Calculated properties

| compound | method | remark | interlayer binding energy per unit area [meV/Å^2] | interfacial distance [Å] | interfacial dipole step ΔV [eV] |
|---|---|---|---|---|---|
| 1L-PtSe2/1L-SnS | r²SCAN+rVV10 | - | 19.6 | 3.26 | 0.264 |
| 1L-LaOBr/1L-GeH | r²SCAN+rVV10 | - | 7.21 | 2.73 | -0.0459 |
| 1L-PtSTe/1L-ZrS2 | r²SCAN+rVV10 | unreliable, as it has next to no gap | 14.9 | 3.54 | -0.356 |
| 1L-In2Se3-oct/1L-In2Se3-tet | r²SCAN+rVV10 | unreliable, as it has next to no gap | 12.1 | 3.48 | 0.217 |